DFT results

HSE06 run on barium hafnium telluride Ba2HfTe4 (Pbam, #55) finished: computed minimum vertical gap between the valence and conduction bands = 1.05 eV